* clean Ta(110) surface, surface Ta atom (bonded to 10 Ta, and to W and Cl of the adsorbate; 0.1 Å below the adsorbate-free surface's top heavy atom) beside the adsorbed product of the step WCl4* → WCl3* + Cl* (earlier: WCl5 dissociates at its bond to Cl), coverage 0.81 per nm²: r²SCAN+rVV10 (remark: the product may have lower forms) shortest bond length Ta-Ta 2.70 Å, longest bond length Ta-Ta 3.48 Å, bond length Ta-W (to the adsorbate) 2.54 Å, bond length Ta-Cl (to the adsorbate) 2.71 Å